DFT results

WC run on monoclinic KNa₂PO₃S (Cm, No. 8), chlorine substitutional on sulfur, 1 out of 4 (remark: doubtful: it includes the strain energy of another functional's geometry) finished: substitution energy = 0.72 eV
DFT (r2SCAN) run on Co2Pt2NiAl (C2/m), (010) surface, 3.7 Å film finished: surface formation energy = 2.06 J/m2
hybrid DFT (HSE06) run on cubic MgCo (Fd3̄m, No. 227), neutral interstitial cobalt, supercell size: 24 atoms finished: average DOS within approximately ±0.4 eV of the Fermi level = 0.373 states/eV per atom, spin polarisation of the electronic states near the Fermi level = -27.92 %, net spin magnetic moment per cell = 24.47 μB, max. atomic spin moment ms = 2.196 μB
SOGGA run on monoclinic Al₃N₂P (Cm, No. 8), neutral nitrogen monovacancy (site 4 of 4), supercell size: 36 atoms finished: net spin magnetic moment per cell = 0.920 μB, max. atomic spin moment ms = 0.054 μB
SG4 run on orthorhombic AgCu₆(110) slab (Immm, No. 71), 10.5 Å thick layer finished: work function Φ = 4.63 eV
hybrid DFT (HSE06) run on monoclinic Ca₂Bi₃(100) slab (C2/m, No. 12), 12.0 Å thick layer finished: computed bandgap energy = 0.00 eV
HISS run on CaOBr, tellurium substitutional on bromine in a sheet, 1 out of 8 (remark: doubtful) finished: valence band maximum below the vacuum level = 6.97 eV
DFT (PBEsol) run on monoclinic Zr₃MoVRuSi₃ (Pm, No. 6) finished: average DOS within approximately ±0.4 eV of the Fermi level = 0.817 states/eV per atom, spin polarisation of the electronic states near the Fermi level = -7.47 %, max. atomic spin moment ms = 0.765 μB, E_mix (ref. Zr₃MoRu₂Si₃ and Zr₃MoV₂Si₃, both Amm2) = 19.34 meV atom⁻¹
hybrid DFT (HSE06) run on Y3Ag2Si4 (C2/m), Al substituting for Si (next to 2 Ag and 1 Si), 1 in 12 finished: average DOS within approximately ±0.4 eV of the Fermi level = 0.311 states/eV per atom
DFT (r2SCAN) run on orthorhombic Sc₃ZnN(110) slab (Cmcm, No. 63), 9.4 Å thick layer finished: average DOS within approximately ±0.2 eV of the Fermi level = 0.807 states/eV per atom
r2SCAN+D3(BJ)-ATM run on Cu2CdSiS2Se2 (C2), Zn substituting for Cd, 1 in 4 finished: substitution energy = -0.07 eV
BLYP run on monoclinic Y₇In₂Se₃ (C2/m, No. 12) (remark: doubtful: it includes the strain energy of another functional's geometry) finished: formation energy from the elements = -0.97 eV/atom
hybrid DFT (HSE06) run on Na2LaSbS4 (P2/m) finished: cell volume per atom = 24.2 Å³ per atom
r2SCAN+SOC run on Hf3TiC2N2 (P4/mmm), neutral N-on-C antisite (next to 6 Hf), 32-atom cell finished: average DOS within approximately ±0.4 eV of the Fermi level = 0.296 states/eV per atom
HSE12 run on monoclinic Ag₂HgGeSe₃Te(010) slab (Cm, No. 8), 12.6 Å thick layer finished: electron affinity (EA) = 4.71 eV
DFT-LDA run on orthorhombic SnGe₅ (C222₁, No. 20), boron substitutional on germanium (site 2 of 4), 1 out of 20 finished: average DOS within approximately ±0.4 eV of the Fermi level = 0.157 states/eV per atom
mBEEF run on triclinic Rh₆Sn₆SbS₅ (P1, No. 1), near pair (remark: doubtful: it includes the strain energy of another functional's geometry) finished: energy of the pair relative to the two isolated defects = -0.258 eV
DFT (r2SCAN) run on monoclinic TaNb₇N₁₂ (Pm, No. 6) finished: cell volume per atom = 10.0 Å³ per atom
AM05 run on cubic VZn₇ (Fm3̄m, No. 225), hafnium substitutional on vanadium, 1 out of 4 (remark: doubtful: it includes the strain energy of another functional's geometry) finished: substitution energy = 0.12 eV
hybrid DFT (HSE06) run on Cu4Hg2Si2Te7S (P1) finished: formation energy from the elements = -0.26 eV/atom
MACE-MPA-0 (machine-learned potential) run on cubic Fe₃Al (Fm3̄m, No. 225), gold substitutional on iron (next to 8 Fe), 1 out of 24 finished: substitution energy = 1.31 eV
DFT (r2SCAN) run on TiTa3Co8 (P-4m2), neutral Ta vacancy (next to 12 Co and 4 Ta), 24-atom cell finished: average outward displacement of the defect's nearest neighbors = -0.054 Å, maximum displacement of a host atom from its unrelaxed position = 0.225 Å
BEEF-vdW run on tetragonal CdIn₂O₄ (I4₁/amd, No. 141), chromium substitutional on cadmium, 1 out of 4 (remark: doubtful: it includes the strain energy of another functional's geometry) finished: substitution energy = 0.32 eV
hybrid DFT (HSE06) run on HfRh6Ga (P4/mmm), neutral Rh-on-Hf antisite, 32-atom cell finished: average DOS within approximately ±0.4 eV of the Fermi level = 0.570 states/eV per atom